Calculated properties

compound; symmetry; system; theory; remark; result
ordered Si0.5Sn0.5; Pmm2, no. 25; point defect C(Sn) (site 4 of 6), 4.17% C; HSE06; -; "calculated widest gap near the Fermi level 0.267 eV; calculated gap between filled and empty levels 0.267 eV"
Ra2Si; Fm-3m, no. 225; -; PBEsol; -; "density of states within about 0.2 eV of the Fermi level 0.319 states/eV per atom; mean Fermi velocity 2.735 10⁵ m/s"
Rh6B2Sn3Bi2; P-62m, no. 189; point defect Pd(Rh), 1 in 12; HSE06; doubtful: it includes the strain energy of another functional's geometry; substitution energy 0.50 eV
Zr2C; P-3m1; -; rev-vdW-DF2; -; density of states within about 0.4 eV of the Fermi level 0.848 states/eV per atom
Sc3Zn8Al; R3m, no. 160; point defect Sn(Al), 1 in 4; r²SCAN+SOC; doubtful: it includes the strain energy of another functional's geometry; substitution energy 0.35 eV
La2Pt4Ga3Al; P-4m2; Ba substituting for La, 1 in 8; MACE-MPA-0 (machine-learned potential); -; substitution energy 1.23 eV
Sr3HfNb2O9; P4/mmm, no. 123; neutral point defect V(Sr) (site 2 of 2), 30-atom cell, from the pure elements; r2SCAN; -; defect formation energy 2.66 eV
PdPtSi2S6; Cm, no. 8; -; r2SCAN; doubtful: it includes the strain energy of another functional's geometry; energy of formation -0.65 eV per atom
Zr5Ti3N8; Cmm2; -; vdW-DF3-opt1; -; density of states within about 0.4 eV of the Fermi level 0.388 states/eV per atom
La3Pt4Ge2; C2/m, no. 12; neutral point defect V(La) (site 2 of 2), 27-atom cell, from the pure elements; BLYP; doubtful: it includes the strain energy of another functional's geometry; defect formation energy 3.06 eV
CsRbMn2Br6; P-6m2, no. 187; -; LDA; "not the ground state; doubtful: it includes the strain energy of another functional's geometry"; energy of formation -1.31 eV per atom
Pt3ZrTeSe7; P3m1, no. 156; point defect S(Se) (site 7 of 7), 1 in 21; PET-MAD-S 1.6 (machine-learned potential); doubtful: it includes the strain energy of another functional's geometry; substitution energy 0.02 eV